We ran r2SCAN on Li at the coincidence interface of Cu(111) with N-terminated TiN(111) (most stable site, one solute atom per 0.66 nm², matched at 4:3 surface cells, rotated by 30°, TiN strained by -2.4% and -2.4%) (remark: an idealized interface, with no sites tried inside the TiN) and found that its closest Li-N separation at the solute atom is 1.98 angstrom, its closest Li-Cu separation at the solute atom is 2.46 angstrom, its closest Li-Ti separation at the solute atom is 2.67 angstrom, its net Bader charge of the Li solute is 0.86 e and its Voronoi cell volume of the Li solute is 10.9 Å³.